Computed values

compound	space group	functional	result
K3Ac2PuSe6	C2/m	r2SCAN+rVV10	minimum Pu–Se interatomic distance 2.97 angstrom; minimum Ac–Se interatomic distance 3.10 angstrom; minimum K–Se interatomic distance 3.30 angstrom
CuRh₄Ca₂As₃	P4̄m2, No. 115	r2SCAN	minimum Rh–As interatomic distance 2.36 angstrom; minimum Rh–Cu interatomic distance 2.45 angstrom; minimum Ca–Rh interatomic distance 3.14 angstrom
SrBi2SnS6	R3	r2SCAN+rVV10	minimum Sn–S interatomic distance 2.56 angstrom; minimum Bi–S interatomic distance 2.77 angstrom; minimum Sr–S interatomic distance 2.87 angstrom
PdYBaSe₃	P2₁/m, No. 11	r2SCAN+rVV10	minimum Pd–Se interatomic distance 2.47 angstrom; minimum Y–Se interatomic distance 2.85 angstrom; minimum Ba–Se interatomic distance 3.27 angstrom
SnSrGe	P6₃/mmc, No. 194	r2SCAN	minimum Sn–Ge interatomic distance 2.74 angstrom; minimum Sr–Ge interatomic distance 3.19 angstrom; minimum Sr–Sn interatomic distance 3.41 angstrom
C₉H₁₃N₅O₆	P1̄, No. 2	r2SCAN+rVV10	minimum H–O interatomic distance 0.98 angstrom; minimum H–N interatomic distance 1.02 angstrom; minimum C–H interatomic distance 1.08 angstrom; minimum O–N interatomic distance 1.23 angstrom; minimum C–O interatomic distance 1.24 angstrom; minimum C–N interatomic distance 1.30 angstrom
Pd₂Ba₃Sb₃	Cmcm, No. 63	r2SCAN+rVV10	minimum Pd–Sb interatomic distance 2.69 angstrom; minimum Ba–Sb interatomic distance 3.41 angstrom; minimum Ba–Pd interatomic distance 3.47 angstrom
Zn₂AuLaGe	I4mm, No. 107	r2SCAN	minimum Au–Ge interatomic distance 2.57 angstrom; minimum Au–Zn interatomic distance 2.59 angstrom; minimum La–Ge interatomic distance 3.22 angstrom
RuNiMnSi	F4̄3m, No. 216	r2SCAN	minimum Mn–Ni interatomic distance 2.52 angstrom; minimum Mn–Ru interatomic distance 2.52 angstrom; minimum Ni–Si interatomic distance 2.52 angstrom
NpCsBr₄	Cmcm, No. 63	r2SCAN+U	minimum Np–Br interatomic distance 2.82 angstrom; minimum Cs–Br interatomic distance 3.66 angstrom
In₃Pt₃Sr	Pmmn, No. 59	r2SCAN	minimum Pt–In interatomic distance 2.67 angstrom; minimum Sr–Pt interatomic distance 3.18 angstrom
In2CrF5	C2/m	r2SCAN+U+rVV10	minimum Cr–F interatomic distance 1.90 angstrom; minimum In–F interatomic distance 2.53 angstrom
C10H12BrNO3	P21	r2SCAN+rVV10	minimum H–O interatomic distance 0.98 angstrom; minimum C–H interatomic distance 1.08 angstrom; minimum C–N interatomic distance 1.32 angstrom; shortest C–C bond length 1.38 angstrom; minimum C–O interatomic distance 1.41 angstrom; minimum C–Br interatomic distance 1.91 angstrom
C₅H₇N₃O₄	P1̄, No. 2	r2SCAN+rVV10	minimum H–O interatomic distance 1.02 angstrom; minimum H–N interatomic distance 1.04 angstrom; minimum C–H interatomic distance 1.08 angstrom; minimum C–O interatomic distance 1.23 angstrom; minimum O–N interatomic distance 1.23 angstrom; minimum C–N interatomic distance 1.32 angstrom
K₂HBO₂	Cmc2₁, No. 36	r2SCAN	minimum H–B interatomic distance 1.27 angstrom; minimum B–O interatomic distance 1.34 angstrom; minimum K–O interatomic distance 2.66 angstrom
Au₃Ca₅	P6₃/mcm, No. 193	r2SCAN	minimum Ca–Au interatomic distance 3.03 angstrom
C₁₁H₁₄N₂O₅	P2₁, No. 4	r2SCAN+rVV10	minimum H–O interatomic distance 0.98 angstrom; minimum H–N interatomic distance 1.03 angstrom; minimum C–H interatomic distance 1.08 angstrom; minimum C–O interatomic distance 1.23 angstrom; shortest C–C bond length 1.35 angstrom; minimum C–N interatomic distance 1.36 angstrom
Au₂Pd₆Ni	C2/m, No. 12	r2SCAN	minimum Ni–Pd interatomic distance 2.67 angstrom; shortest Pd–Pd bond length 2.68 angstrom; minimum Pd–Au interatomic distance 2.77 angstrom
SrPd2Zn3	P6/mmm	r2SCAN	minimum Pd–Zn interatomic distance 2.62 angstrom; minimum Sr–Pd interatomic distance 3.20 angstrom
Al₃Ga₂Zn₂	C2/m, No. 12	r2SCAN	minimum Zn–Al interatomic distance 2.76 angstrom; minimum Zn–Ga interatomic distance 2.79 angstrom
Zn₃Ni₂La₄	P2/m, No. 10	r2SCAN	shortest Ni–Ni bond length 2.50 angstrom; minimum La–Ni interatomic distance 2.79 angstrom; shortest Zn–Zn bond length 2.81 angstrom; minimum Ni–Zn interatomic distance 2.82 angstrom
SnRaS₃	Pnma, No. 62	r2SCAN+rVV10	minimum Sn–S interatomic distance 2.45 angstrom; minimum Ra–S interatomic distance 3.24 angstrom
GaIrVLi	F4̄3m, No. 216	r2SCAN	minimum Li–Ga interatomic distance 2.57 angstrom; minimum Li–V interatomic distance 2.57 angstrom; minimum V–Ir interatomic distance 2.57 angstrom
K2PuO4(O2)	C2/m	r2SCAN	shortest O–O bond length 1.33 angstrom; minimum Pu–O interatomic distance 1.85 angstrom; minimum K–O interatomic distance 2.71 angstrom
GaZn₆Au₅	Cmmm, No. 65	r2SCAN	minimum Au–Zn interatomic distance 2.68 angstrom; minimum Zn–Ga interatomic distance 2.76 angstrom
Cs2KAl3F12	R-3m	r2SCAN	minimum Al–F interatomic distance 1.75 angstrom; minimum K–F interatomic distance 2.59 angstrom; minimum Cs–F interatomic distance 2.98 angstrom
UGa₂SrCl₈	P2/m, No. 10	r2SCAN+rVV10	minimum U–Cl interatomic distance 2.55 angstrom; minimum Ga–Cl interatomic distance 2.71 angstrom; minimum Sr–Cl interatomic distance 2.87 angstrom
Bi₂Sn₂Sr	P2₁/m, No. 11	r2SCAN+rVV10	shortest Sn–Sn bond length 2.99 angstrom; minimum Sn–Bi interatomic distance 3.12 angstrom; shortest Bi–Bi bond length 3.16 angstrom; minimum Sr–Bi interatomic distance 3.50 angstrom
V₂Ni₂SrO₈	I4₁cd, No. 110	r2SCAN+U	minimum V–O interatomic distance 1.68 angstrom; minimum Ni–O interatomic distance 2.01 angstrom; minimum Sr–O interatomic distance 2.62 angstrom
Ag₂HoGdO₄	P3̄m1, No. 164	r2SCAN	minimum Ag–O interatomic distance 2.06 angstrom; minimum Ho–O interatomic distance 2.28 angstrom; minimum Gd–O interatomic distance 2.30 angstrom
GaMgBiS₄	Imma, No. 74	r2SCAN	minimum Ga–S interatomic distance 2.31 angstrom; minimum Mg–S interatomic distance 2.63 angstrom; minimum Bi–S interatomic distance 2.78 angstrom
Fe7Co	P2/m	r2SCAN	minimum Fe–Co interatomic distance 2.44 angstrom; shortest Fe–Fe bond length 2.46 angstrom